AtGaGe (Cmcm, orthorhombic); r²SCAN+rVV10; Ga 4s electron count per atom (filled states): 1.2; VBM-referenced center of mass of the occupied Ga 4s partial DOS: -7.07 eV; Ga 4p electron count per atom (filled states): 1.8; VBM-referenced center of mass of the occupied Ga 4p partial DOS: -4.74 eV; Ge 4s electron count per atom (filled states): 1.3; VBM-referenced center of mass of the occupied Ge 4s partial DOS: -9.23 eV
AgAu<sub>2</sub>PdSn<sub>6</sub> (P2<sub>1</sub>/c, monoclinic); r2SCAN meta-GGA; Sn 5s electron count per atom (filled states): 1.6; Sn 5s-band center vs. E<sub>F</sub> (occupied states): -7.01 eV; Sn 5p electron count per atom (filled states): 2.5; Sn 5p-band center vs. E<sub>F</sub> (occupied states): -3.27 eV